First-principles data

Q: What does rev-vdW-DF2 give for tungsten(III) chloride (R-3) (remark: has imaginary modes; open d shells are described poorly without a U)?
A: The nearest-neighbor Cl-Cl distance is 3.140 Å, the shortest chlorine-tungsten distance is 2.391 Å and the nearest-neighbor W-W distance is 2.866 Å.

Q: What does rev-vdW-DF2 give for molybdenum oxytrichloride (P21/c) (remark: has imaginary modes; open d shells are described poorly without a U)?
A: The nearest-neighbor Cl-Cl distance is 3.247 Å, the shortest chlorine-molybdenum distance is 2.285 Å, the shortest chlorine-oxygen distance is 3.120 Å, the shortest molybdenum-oxygen distance is 1.661 Å and the nearest-neighbor O-O distance is 3.183 Å.